{"compound": "hexagonal FeNb6As2", "space_group": "P-62m", "method": "GGA-PBEsol", "elastic constant C33 [GPa]": 299.5, "elastic constant C44 [GPa]": 87.13, "Poisson's ratio (Hill average)": 0.315, "longitudinal speed of sound in a polycrystal [km/s]": 6.061, "transverse speed of sound in a polycrystal [km/s]": 3.152, "elastic Debye temperature [K]": 415.4}
{"compound": "trigonal V2Nb2CN3", "space_group": "P3m1", "method": "GGA-PBEsol", "elastic constant C33 [GPa]": 677.9, "elastic constant C44 [GPa]": 154.0, "Poisson's ratio (Hill average)": 0.264, "longitudinal speed of sound in a polycrystal [km/s]": 8.799, "transverse speed of sound in a polycrystal [km/s]": 4.984, "elastic Debye temperature [K]": 778.1}
{"compound": "Mg3Zr4", "space_group": "P63/m", "method": "GGA-PBEsol", "elastic constant C33 [GPa]": 139.9, "elastic constant C44 [GPa]": 31.30, "Poisson's ratio (Hill average)": 0.284, "longitudinal speed of sound in a polycrystal [km/s]": 5.048, "transverse speed of sound in a polycrystal [km/s]": 2.773, "elastic Debye temperature [K]": 328.4}
{"compound": "trigonal Zr4TiHf3O4", "space_group": "P3m1", "method": "r²SCAN", "elastic constant C33 [GPa]": 308.5, "elastic constant C44 [GPa]": 110.6, "energy of mixing from HfZrO and TiZrO in the P3m1 structure [meV/atom]": 5.237, "Poisson's ratio (Hill average)": 0.253, "longitudinal speed of sound in a polycrystal [km/s]": 5.917, "transverse speed of sound in a polycrystal [km/s]": 3.404}
{"compound": "hexagonal GaCu3Mg2", "space_group": "P63/mmc", "method": "GGA-PBEsol", "elastic constant C33 [GPa]": 214.4, "elastic constant C44 [GPa]": 53.78, "Poisson's ratio (Hill average)": 0.239}
{"compound": "tetragonal Zn4Pd2Y", "space_group": "P42/mnm", "method": "GGA-PBEsol", "elastic constant C33 [GPa]": 181.5, "elastic constant C44 [GPa]": 24.69, "Poisson's ratio (Hill average)": 0.379, "longitudinal speed of sound in a polycrystal [km/s]": 4.333, "transverse speed of sound in a polycrystal [km/s]": 1.912, "elastic Debye temperature [K]": 253.6}
{"compound": "TaTi2WMo2", "space_group": "P4/mmm", "method": "GGA-PBEsol", "elastic constant C33 [GPa]": 279.6, "elastic constant C44 [GPa]": 35.39, "energy of mixing from TaW3Mo2 and TaTi3Mo2 in the P4/mmm structure [meV/atom]": 23.34, "Poisson's ratio (Hill average)": 0.396, "longitudinal speed of sound in a polycrystal [km/s]": 4.860, "transverse speed of sound in a polycrystal [km/s]": 2.016}
{"compound": "rhombohedral Ga3Zn3V", "space_group": "R-3m", "method": "HSE", "elastic constant C33 [GPa]": 171.3, "elastic constant C44 [GPa]": 43.74, "Poisson's ratio (Hill average)": 0.249, "longitudinal speed of sound in a polycrystal [km/s]": 5.130, "transverse speed of sound in a polycrystal [km/s]": 2.968, "elastic Debye temperature [K]": 390.3}